Calculated properties

With ωB97X-D3(BJ), we obtain for the gas-phase formation of V(SiHCl2)Cl3 and HCl from VCl4 and SiH2Cl2 by silylation (remark: spin-contaminated) an activation entropy at 298 K and 1 bar relative to the separated reactants on the doublet surface of -149.8 J/(mol K) and a ZPVE term in the enthalpy barrier for the doublet channel with respect to infinitely separated reactants of -7.9 kJ mol⁻¹.

Calculations on vacancy-mediated migration of Zn in hexagonal Os in P6_3/mmc (on Os's site, paired with a vacancy of Os) with PBEsol on r²SCAN geometries (remark: not checked against measurements) yield an activation energy for migration within the (001) plane of 3.05 eV, an upper bound on the migration barrier for three-dimensional diffusion of 3.14 eV, an E_saddle,max (solute hops) − E_min (solute–vacancy pair) of 0.99 eV and a vacancy–solute binding energy, positive for attraction of 0.44 eV.

Calculations on Mn substituting for Sn (MnSn) in rutile SnO2 in P4_2/mnm (neutral, 3 unpaired electrons) with HSE06 (partly with r²SCAN force constants) + T-matrix (remark: not checked against measurements; leaves out scattering by the defect's spin or reorientation) yield a minimum resonant phonon-scattering frequency, sharp or broad, from the phase shifts δ(ω) of 4.4 THz.

With r²SCAN with half a core hole, we obtain for an O atom (of a hydroxyl; neighbours Ga at 1.88 Å (which has 4 O), In at 2.14 Å (5 O); H at 1.007 Å; 1.01 Å from the defect) at interstitial H (charge +1; as a hydroxyl; nearest metals Ga at 2.4 Å, In at 2.7 Å, In at 2.7 Å, Ga at 3.0 Å and Zn at 3.3 Å) in amorphous 1:3:2 indium-gallium-zinc oxide (remark: such values missed their lab check; a learned potential made the glass) an O K-edge absorption onset shift relative to the same atom without the defect of 1.80 eV and an O K-edge absorption centroid shift relative to the same atom without the defect of 1.57 eV.

Calculations on an ordered monolayer of the carboxylic acid C12H22O2 (R-COOH → RCOO* + H*, R = undec-10-enyl, H* on a surface anion) on unmodified HfO2(001) in the monoclinic phase (3.79 molecules per nm², 1 per cell) with rev-vdW-DF2 (remark: not checked against measurements; the surface may rebuild to a lower form; includes a rearrangement of the surface) yield an energy change per molecule on reaction of the gas with the uncoated surface (negative if energy is released) of -3.18 eV and a monolayer formation energy per unit area from the uncoated surface and the gas (negative if favourable) of -12.1 eV/nm².

With harmonic transition-state theory on optB88-vdW//rev-vdW-DF2, we obtain for the reaction O2* → 2 O* on Si-terminated HfSi(210) (axes b < c < a) (remark: the same calculation in rev-vdW-DF2 missed its lab check on barriers; it probably has a faster way to split; the saddle is mainly another motion than the bond's breaking) a log10(k_f/s⁻¹) at 200 °C of 12.0, a log10(k_f/s⁻¹) at 300 °C of 12.1, a log10(k_f/s⁻¹) at 400 °C of 12.2, a 300 °C reverse rate constant per site at unit coverages, log10(k/s⁻¹) of -35.7 and a log10 γ at 300 °C, γ = reaction probability per gas-surface collision of 0.0.

Calculations on wurtzite GaN co-doped with Li (8.33% of cation sites) and Ti (16.7% of cation sites) (stress-free, one quasi-random Ga36Ti8Li4N48 cell, uniform polarization reversal through the layered hexagonal structure) with r2SCAN meta-GGA (remark: not checked against measurements) yield a ferroelectric switching energy barrier of 295.0 meV per formula unit, a relative energy of the reversed state (initial state = 0, dopants not redistributed) of -2.5 meV per formula unit and a ½ΔP on switching, c-axis component of 130.8 μC/cm2.

Calculations on Ga substituting for Al (GaAl) in cubic RuAl in Pm-3m with RPBE on r²SCAN geometries (remark: not checked against measurements) yield a defect formation energy of dissolved Ga, chemical potentials fixed by bulk Ga and bulk Al of 0.73 eV.

Calculations on the gas-phase ligand exchange Ir(hfac)(CO)2 + SiH3N(CH3)2 → Ir(N(CH3)2)(CO)2 + SiH3OC(CF3)(CHC(CF3)(O)) (hfac: hexafluoroacetylacetonate) with PBE0-D3(BJ)//ωB97X-D3(BJ) (remark: not checked against measurements; the saddle lies below the separated products; a far lower saddle may exist) yield a ΔH‡(298 K) relative to separated reactants on the singlet surface of 44.9 kJ mol⁻¹.

Calculations on Ni substituting for Si (NiSi) in zinc-blende Si0.5Ge0.5 (an ordered alloy, charge +1, spin 1/2, about C3v symmetry, nucleus: Si with 4 Ge at 2.40 Å, 7.86 Å from the atom with the most spin, mean of 3 alike) with DD-PBE0 on HSE06 geometries (remark: sensitive to the k-mesh) yield a Voronoi spin population of the atom of 0.008 electrons.

Calculations on an ordered monolayer of the alcohol C12H26O (R-OH → RO* + H*, R = dodecyl, H* on a surface anion) on bare tetragonal SrTiO3(001), TiO2-ended (4.95 molecules per nm², 3 per cell) with rev-vdW-DF2 (remark: not checked against measurements; protons moved, so the layer isn't quite the equation's product) yield an energy change per molecule on reaction of the gas with the uncoated surface (negative if energy is released) of -2.26 eV and a monolayer formation energy per unit area from the uncoated surface and the gas (negative if favourable) of -11.2 eV/nm².

With DFT (PBEsol), we obtain for the band of the rock of CH3 bonded to N (the 2nd highest in wavenumber of 4 such; one mode per cell) at the reacting site before the step NMe2* + H* → HNMe2 (earlier: HNMe2 dissociates at a bond to H) on clean Mo(110) (1.1 nm² cell) (remark: such values missed their lab check in r2SCAN+rVV10) a harmonic vibrational frequency of 1072 cm-1.

Calculations on the band of the torsion of CH3 bonded to N (mixed with the skeletal bend at Hf bonded to C and three N; Hf-N stretch of N bonded to two C and Hf; the lower in wavenumber of 2 such; one mode per cell) at the reacting site after the step C-H* + Hf(NMe2)4 → C-Hf(NMe2)3* + HNMe2 on diamond(111), with one H on each top C atom (0.9 nm² cell) with DFT (PBEsol) (remark: the product may have lower forms; less sure, as it couples to atoms that were held) yield a harmonic vibrational frequency of 286 cm-1.

Calculations on Al3Sc in Pm-3m (L12 structure, under a constant hydrostatic tension of 2 GPa, in tension along [100], other stresses relaxed, stress and strain counted from the hydrostatic state) with r2SCAN meta-GGA (remark: past the first instability in r2SCAN) yield a volume change at 12.5% tensile strain of 9.0 %, a volume change at 15% tensile strain of 10.7 %, a volume change at 17.5% tensile strain of 12.4 %, a volume change at 20% tensile strain of 14.3 %, a volume change at 22.5% tensile strain of 16.4 % and a volume change at 25% tensile strain of 18.4 %.

With HSE06 hybrid DFT, we obtain for La on Hf's site in HfSiO4 in I41/amd (charge +1, spin 1, about C1 symmetry, nucleus: O with 1 Si at 1.60 Å, 1 Hf at 2.12 Å and 1 La at 2.44 Å, 2.42 Å from the atom with the most spin) (remark: the defect's images may have set the spin's place) a ¹⁷O principal hyperfine coupling constant (smallest in magnitude) of 4.99 MHz, a principal component of A(¹⁷O) with the second-largest magnitude of 5.10 MHz, an oxygen-17 hyperfine interaction tensor eigenvalue farthest from zero of -17.6 MHz and a core spin-polarisation contribution to A_iso(¹⁷O) of 6.34 MHz.

With HSE06 on r²SCAN geometries, we obtain for a Ga atom (with a share of the trapped electrons; neighbours O at 1.86, 1.89 and 1.94 Å; nearest metal In at 2.69 Å; 1.48 Å from the defect) at an O vacancy with one H 3.2 Å away (charge -1; as H on metal; the missing O was bonded to 1 In, 1 Ga and 2 Zn; the metals nearest to the vacant site are Ga at 1.5 Å, In at 1.9 Å, Zn at 2.2 Å, In at 3.0 Å and In at 3.6 Å) in amorphous 2:1:2 indium-gallium-zinc oxide (remark: such values missed their lab check; a learned potential made the glass; metals trap two of the electrons, and in HSE06 such forms are almost never as stable as charge +1; the sign means little, as η is near 1) a ⁷¹Ga quadrupolar coupling constant C_Q of -16.1 MHz and an asymmetry parameter of the nuclear quadrupole interaction of 0.91.